{"formula": "the gas-phase dissociative ionization e⁻ + Hnacnac → nacnac + H⁺ + 2 e⁻", "case": "parent molecule: N,N'-dimethyl-2,4-pentanediimine (enamine), nacnac: the neutral radical of the N,N'-dimethyl-2,4-pentanediiminato ligand", "xc": "B2GP-PLYP-D3(BJ)//ωB97X-D3(BJ)", "remark": "this method's mean absolute error is over its lab check's limit; spin-contaminated", "thermodynamic threshold (T = 0 K) [eV]": 17.54}
{"formula": "gas-phase dissociative ionization e⁻ + GaMe(SiMe3) → Ga(SiMe3) + CH3⁺ + 2 e⁻", "xc": "B2GP-PLYP-D3(BJ)//ωB97X-D3(BJ)", "remark": "not checked against measurements", "thermodynamic threshold (T = 0 K) [eV]": 11.56}